Calculated properties

* Si in place of one Ni atom 3.3 Å below the Ni/Si-terminated NiSi(010) surface, axes b < a < c: BEEF-vdW on rescaled rev-vdW-DF2 geometries (remark: the same calculation in rev-vdW-DF2 missed its lab check on pure metals) energy to replace one nickel atom with silicon, using solid silicon and ferromagnetic solid nickel as reservoirs 2.42 eV, E_seg (vs. equivalent site 5.0 Å deep, negative when this site is preferred) -0.06 eV
* one Al atom filling a single Mo vacancy 5.0 Å beneath the Si-terminated (112) facet of tetragonal-phase MoSi2: RPBE on rescaled rev-vdW-DF2 geometries (remark: the same calculation in rev-vdW-DF2 missed its lab check on pure metals) E_sub (Al replacing Mo, solid Al and Mo as references) 2.78 eV